First-principles data

Compound; Space group; System; Theory; Formation energy [eV per atom]; experimental value
tetragonal FrAtBr; I4/mmm; -; r2SCAN; -1.3; -
rhombohedral Ni3PbBiS2; R-3m; -; r2SCAN; -0.3; -
orthorhombic Ba7O2(O2)5; Cmcm; -; r2SCAN; -2.2; -
orthorhombic SrGe2; Cmmm; -; r2SCAN; -0.5; -
RaSrSnO4; P4/nmm; -; r2SCAN; -2.6; -
IrAu3Zn5; I4mm; -; r2SCAN; -0.2; -
KNi2As2; P-3m1; -; r2SCAN; -0.4; -
Zr2Be2Te; R-3m; -; rev-vdW-DF2; -0.5; -
rhombohedral Sc3CrO6; R-3; -; r2SCAN+U; -3.6; -
monoclinic Sn2(BF4)F3; C2/m; -; r2SCAN+rVV10; -2.7; -
rhombohedral Zr3N2Se2Br2; R-3m; -; r2SCAN+rVV10; -1.8; -
tetragonal Ti7Ag4; I4/mmm; -; r2SCAN; 0.0; -
hexagonal Lu3AuSiS7; P63; -; r2SCANh; -1.6; -
triclinic CsReF6; P-1; -; r2SCAN+rVV10; -2.7; -
tetragonal AgPN2; I-4m2; -; r2SCAN+rVV10; -0.1; -
orthorhombic BaAu2SiS4; C2221; -; HSEsol; -1.0; -
CsNbF6; R3m; -; PBE; -3.2; -
tetragonal LaReSi; P4/nmm; spin polarization neglected; PBE; -0.4; -
tetragonal Li2Mn3Te4; I-42m; -; r2SCAN+rVV10; -0.7; -
MgNi11; C2/m; -; r2SCAN; 0.0; -
alpha-NaN3; -; -; r2SCAN; -0.1; NaN3 (R-3m): formation enthalpy = 21.71 kJ/mol (298 K)
monoclinic LuHfTaO6; Pc; -; r2SCAN; -3.6; -
hexagonal Ni2TlBi2Sb; P63/mmc; spin polarization neglected; r2SCAN; -0.1; -
trigonal Cd2V2O7; P-31m; -; r2SCAN+U; -2.0; -
tetragonal La2YAuO4; P4/mmm; -; PBE; -2.9; -
LaGa6; P4/nbm; -; r2SCAN; -0.4; -
Ac2PdTe4; P4/mmm; -; r2SCAN+rVV10; -1.4; -
tetragonal VFe; P4/nmm; -; r2SCAN; -0.1; -
monoclinic Cs2Fe(SO4)F2; P21/m; -; r2SCAN+U; -2.2; -
cubic Mg2RuH6; Fm-3m; -; PBE; -0.3; -
tetragonal YbYAs; I4/mmm; -; r2SCAN; -1.0; -
tetragonal CaCu4P2; P42/mnm; -; HSEsol; -0.5; -